Crystal & Space group & Method & Energy of mixing ΔE$_{mix}$ (reference states: Ti$_{2}$CTe$_{2}$ and Ti$_{2}$CSe$_{2}$, both in space group I4/mmm) [meV atom⁻¹] \\
\hline
Ti$_{2}$CTeSe & Cmcm & rev-vdW-DF2 & 4.998 \\